Computed values

Co8O9 (P-31m) was studied in r2SCAN+U, where its formation energy per atom equals -1.1 eV/atom.

Within GGA-PBE, Nb5Au2Si (I4/mcm) is found to have a formation energy per atom of -0.3 eV/atom.

Within r²SCAN, Na3Mn4N4 (P4/mmm) is found to have a formation energy per atom of -0.3 eV/atom.

Within r²SCAN, F₅FePd (C2/c, monoclinic) is found to have a magnetic moment per atom of 0.0 μ_B/atom.